Computed values

crystal, space group, system, theory, hole mass (harmonic mean over directions) [m_e], energy relative to the unstrained cell [meV/atom], "mean in-plane stress, positive in tension [GPa]"
IOY, R-3m, +2.4% (0001) biaxial strain, rev-vdW-DF2, 0.815, 10.62, 2.941